First-principles data

PBEsol on r2SCAN+rVV10 geometries gives SrTiO3 (perovskite, 4 f.u.) with Nd-for-Sr substitution (×2) and Sr vacancy (×1) (most favorable arrangement found, cell and ions relaxed, space group Cm (No. 8), referred to pseudo-cubic axes a ≤ b ≤ c) (remark: not checked against measurements) a ⟨Z*_aa⟩ of Nd of 4.05 e, an average Born dynamical charge of Nd along b of 4.41 e, a mean cc component of the Born effective charge tensor of Nd of 3.75 e, a ⟨Z*_aa⟩ of Sr of 2.40 e, an average Born dynamical charge of Sr along b of 2.52 e and a mean cc component of the Born effective charge tensor of Sr of 2.67 e.